First-principles data

aluminum nitride (AlN), complex formed by Mg at the Al position and B at the Al position, charge 0, spin 1/2, about Cs symmetry, nucleus: N with 1 B at 1.47 Å, 2 Al at 1.90 to 1.91 Å and 1 Mg at 2.12 Å, 3.26 Å from the atom with the most spin by PBEsol on HSE06 geometries (remark: the sign means little, as η is near 1) => ¹⁴N NQCC 0.87 MHz